| formula | symmetry | system | method | remark | result |
|---|---|---|---|---|---|
| subsurface interstitial Cl under the Ta(110) surface | - | 1.6 Cl atoms/nm², most stable site up to 2.15 Å deep | rev-vdW-DF2 | a host atom moved far off its site | height of Cl above the clean surface's top atoms -0.40 Å; distance from Cl to the nearest Ta 2.31 Å; Bader charge of Cl -1.09 e |
| the gas-phase protolysis Al(CH3)2Cl + HN(CH3)2 → Al(N(CH3)2)(CH3)Cl + CH4 | - | - | transition-state theory with Eckart tunneling on PW6B95-D3(BJ)//ωB97X-D3(BJ) | the same calculation in ωB97M-V missed its lab check on rates | log10 of the rate constant in cm³ molecule⁻¹ s⁻¹ (100 °C, high-pressure limit) -16.3; log10 of the rate constant in cm³ molecule⁻¹ s⁻¹ (200 °C, high-pressure limit) -16.0; log10 of the rate constant in cm³ molecule⁻¹ s⁻¹ (300 °C, high-pressure limit) -15.7; log10 of the rate constant in cm³ molecule⁻¹ s⁻¹ (400 °C, high-pressure limit) -15.5 |
| amorphous indium-gallium oxide (1:1 In:Ga) | - | In atom (with a share of the trapped electrons; neighbours O at 2.11, 2.12, 2.25 and 2.26 Å; nearest metal Ga at 2.67 Å; 3.15 Å from the defect) at interstitial H (charge -1; as a hydroxyl; nearest metals Ga at 2.3 Å, Ga at 2.5 Å, In at 2.5 Å, In at 3.2 Å and In at 3.2 Å) | LAK on r2SCAN geometries | such values missed their lab check, which had only other elements; a learned potential made the glass; metals trap two of the electrons, and in HSE06 such forms are almost never as stable as charge +1; includes a lasting rearrangement of the glass | quadrupole coupling C_Q of ¹¹⁵In 339 MHz; field-gradient asymmetry η 0.33 |
| amorphous indium-gallium oxide (1:5 In:Ga) | - | O atom (bonded to 3 Ga; 3.42 Å from the defect) at interstitial H (charge +1; as a hydroxyl; nearest metals Ga at 2.5 Å, Ga at 2.6 Å, In at 2.8 Å, Ga at 2.8 Å and Ga at 2.8 Å) | HSE06 on r2SCAN geometries | such values missed their lab check; a learned potential made the glass; includes a lasting rearrangement of the glass | quadrupole coupling C_Q of ¹⁷O 5.45 MHz |
| gaseous Ga(NEt2)3 | - | name: tris(diethylamido)gallium | G0W0@ωB97X-D3(BJ)//ωB97X-D3(BJ) | - | binding energy of occupied level 1 (counted from the highest, with levels of like energy grouped) 7.6 eV |
| second intermediate of aqueous Ga-P bond oxidation by H$_{2}$O$_{2}$ in the GaP cluster model Ga(OH)$_{2}$(H$_{2}$O)-PH$_{2}$ | - | 2 further explicit waters, etchant at 1 mol/L, multistep oxidation; at this point: with the bond whole and a new group other than water on the metal | ωB97M-V/SMD//B3LYP-D4 | - | Ga-P Wiberg bond order (bond to the leaving group) 0.49; intrinsic atomic orbital charge on the central Ga 1.19 e; intrinsic atomic orbital charge on the leaving P 0.25 e |
| Ta_i in amorphous Ti$_{37}$Al$_{27}$C$_{36}$ | - | largest-void insertion with ionic relaxation, mean of the per-site values | PBEsol on r2SCAN geometries | not checked against measurements; a learned potential made the glass | solution energy (against bulk Ta) -0.10 eV |
| clean Co(0001) single-crystal surface | - | ordered monolayer of the sulfonic acid C10H5F17O3S (R-SO3H → RSO3* + ½ H2, R = 1H,1H,2H,2H-perfluorodecyl), Γ = 3.81 molecules nm⁻², 2/cell | BEEF-vdW on rev-vdW-DF2 geometries | not checked against measurements | reaction energy per molecule (from the uncoated surface and the gas, negative if favourable) -1.77 eV; work function of the uncoated surface 5.14 eV |
| rock-salt MgO | - | substitutional N impurity at the O site complexed with a substitutional Na impurity at the Mg site, charge 0, spin 1, about C2v symmetry, nucleus: O with 6 Mg at 2.09 to 2.15 Å, 2.92 Å from the atom with the most spin, mean of 2 alike | HSE06 | - | principal ¹⁷O hyperfine value (smallest in size) 0.42 MHz; principal ¹⁷O hyperfine value (middle in size) 0.43 MHz; principal ¹⁷O hyperfine value (largest in size) -13.8 MHz; core-polarization part of the isotropic ¹⁷O hyperfine coupling 3.75 MHz |
| Cd-doped InAlP$_{2}$ (P-4m2, 3.12% of Al sites substituted, 3.4×10²⁰ cm⁻³) | - | chemically ordered alloy, periodic neutral impurities, r2SCAN lattice of the undoped host, spin-orbit coupling neglected | LAK on r2SCAN geometries | the same calculation in HSE06 missed its lab check | optical effective mass along c (undoped host with as many holes in rigid bands) 0.749 m_e; optical effective mass perpendicular to c (undoped host with as many holes in rigid bands) 0.591 m_e |
| reaction Rh(acac)(CO)2* → Rh(CO)2* + acac* on Rh(211) precovered with 1.7 acac per nm² | - | 1.78 nm² cell, acac: acetylacetonate | harmonic transition-state theory on r2SCAN+rVV10//rev-vdW-DF2 | the same calculation in rev-vdW-DF2 missed its lab check on clean surfaces' barriers; any barrier to entering the layer is left out; the slab's lower magnetic state isn't used; may be too fast, as any rise to the separated fragments isn't counted | log10 of the reaction probability per collision from the gas (300 °C, if the layer doesn't block it) 0.0 |
| quartz (SiO$_{2}$) | P3$_{2}$21 | substitutional C impurity at the O site complexed with a substitutional Hf impurity at the Si site, charge-state-specific ground-state geometry | DD-r2SCAN | the pair may not be bound; not checked against measurements | relaxation volume (charge 0) 31.9 Å³ |